First-principles data

DFT (PBE) predicts that In2Ga5As7 in No. 160 (+2% biaxial strain parallel to (0001)) has a total energy per atom referenced to zero strain of 7.253 meV per atom and an average in-plane stress (tensile positive) of 2.281 GPa.
revPBE predicts that 4H-SiC (-1.6% biaxial strain parallel to (0001)) has a total energy per atom referenced to zero strain of 10.83 meV per atom and an average in-plane stress (tensile positive) of -9.705 GPa.
MACE-MPA-0 (machine-learned potential) predicts that Eu2OTe in R-3m (+1.6% uniaxial strain along [11-20]) has a total energy per atom referenced to zero strain of 0.592 meV per atom and an applied uniaxial stress (σ > 0 for tension) of 0.464 GPa.
SevenNet-l3i5 (machine-learned potential) predicts that SnSi4C2Ge3 in No. 8 (under uniaxial strain of -1% in the [001] direction) has a total energy per atom referenced to zero strain of 0.684 meV per atom and an applied uniaxial stress (σ > 0 for tension) of -1.238 GPa.
EAM (force field) predicts that NiFe in No. 187 (+1.5% shear deformation between [1-100] and [0001]) has a total energy per atom referenced to zero strain of 0.290 meV per atom and a shear stress τ of 0.547 GPa.
MACE-MPA-0 (machine-learned potential) gives Pb2AlNbO6 in P4/mmm (-1% biaxial strain in the (001) plane) a total energy per atom referenced to zero strain of 2.422 meV per atom and an average in-plane stress (tensile positive) of -3.079 GPa.
DFT (PBEsol) gives LiAsF6 in No. 148 (+3.38% shear deformation between [11-20] and [1-100]) a total energy per atom referenced to zero strain of 0.743 meV per atom and a shear stress τ of 0.595 GPa.
r2SCAN meta-GGA predicts that a 2D slab of GeTe (biaxial strain ε∥ = +2%) has a total energy per atom referenced to zero strain of 4.644 meV per atom and an average in-plane stress σ2D (+ tensile, − compressive) of 0.804 N/m.
Tersoff (force field) gives Ge2Si in No. 12 (+0.5% biaxial strain parallel to (001)) a total energy per atom referenced to zero strain of 0.575 meV per atom and an average in-plane stress (tensile positive) of 0.842 GPa.
PET-OMat-S (machine-learned potential) gives InGa4As2Sb3 in R3m (+3% biaxial strain in the (0001) plane, other dimensions held) a total energy per atom referenced to zero strain of 17.55 meV per atom and an average in-plane stress (tensile positive) of 3.024 GPa.
MACE-MPA-0 (machine-learned potential) gives HgZnSSe in No. 156 (-3.6% biaxial (10-10) strain at constant perpendicular cell length) a total energy per atom referenced to zero strain of 27.76 meV per atom and an average in-plane stress (tensile positive) of -5.150 GPa.
PET-MAD-S 1.6 (machine-learned potential) gives Hf3AuZn2 in No. 164 (uniaxial [0001] strain of +3%, laterally clamped) a total energy per atom referenced to zero strain of 7.970 meV per atom and an applied uniaxial stress (σ > 0 for tension) of 4.451 GPa.
revPBE+D3 predicts that NaInO2 in No. 166 (+1.6% biaxial strain parallel to (0001)) has a total energy per atom referenced to zero strain of 4.619 meV per atom and an average in-plane stress (tensile positive) of 3.447 GPa.
EAM (force field) gives CoAgCu6 in P4/mmm (-3% biaxial strain in the (001) plane, other dimensions held) a total energy per atom referenced to zero strain of 18.46 meV per atom and an average in-plane stress (tensile positive) of -8.495 GPa.
revPBE gives TiPtSi in No. 216 (-2.4% biaxial strain parallel to (001)) a total energy per atom referenced to zero strain of 12.41 meV per atom and an average in-plane stress (tensile positive) of -4.801 GPa.
MACE-MPA-0 (machine-learned potential) predicts that Li2TaNbO6 in R-3 (+2.4% biaxial strain in the (0001) plane) has a total energy per atom referenced to zero strain of 9.389 meV per atom and an average in-plane stress (tensile positive) of 5.469 GPa.